First-principles data

At the PBEsol level, As substituting for Sb in CsNaSb in I4/mmm (1 in 10) shows a ΔE<sub>sub</sub> of 0.17 eV. According to r2SCAN, the (001) surface of ScNbGe in I4/mmm (7.4 Å film) has a surface energy σ of 1.00 J/m2. At the r2SCAN level, the (001) face of ordered Si<sub>0.5</sub>Sn<sub>0.5</sub> in #69 (H-capped slab of thickness 5.5 Å) shows an ionization potential (IP) of 5.02 eV. At the r2SCAN+SOC level, the point defect W<sub>Sc</sub> in MgSc<sub>2</sub>Al<sub>9</sub> in #123 (substituted fraction x = 1/8) shows a ΔE<sub>sub</sub> of 2.23 eV. At the PBEsol level, SrMg<sub>6</sub>Sn<sub>2</sub> in #123 shows a mean density of states in a window of roughly ±0.4 eV centred on E<sub>F</sub> of 0.379 states/eV per atom. At the HSE06 level, the (001) face of Ti<sub>2</sub>NbAl<sub>9</sub> in #71 (5.7 Å thick layer) shows a work function of 4.41 eV. At the HSE06 level, the point defect Rh<sub>Ti</sub> in anatase titanium dioxide in #141 (substituted fraction x = 1/10) shows a computed E<sub>LUMO</sub> − E<sub>HOMO</sub> of 1.874 eV, a total spin magnetic moment of the cell of 1 Bohr magnetons and a maximum spin magnetic moment on a single atom of 0.720 Bohr magnetons. At the PBEsol level, AlFeNi<sub>2</sub>C in #123 shows an elastic stiffness constant C<sub>13</sub> of 103.6 GPa, an elastic stiffness constant C<sub>33</sub> of 414.3 GPa, an elastic stiffness constant C<sub>44</sub> of 75.69 GPa, a maximum spin magnetic moment on a single atom of 0.744 Bohr magnetons, a VRH Poisson's ratio of 0.305 and a longitudinal wave velocity of the polycrystalline aggregate of 7.096 km/s.